Computed values

Compound  Case  Functional  Remark  Decadic logarithm of the reactive sticking coefficient at 300 °C in the absence of blocking by the layer
reaction N2H4* → 2 NH2* on Ru(0001) precovered with 2.0 tmm per nm²  1.02 nm² cell, tmm: trimethylenemethane  harmonic transition-state theory on RPBE//rev-vdW-DF2  any barrier to entering the layer is left out  -4.3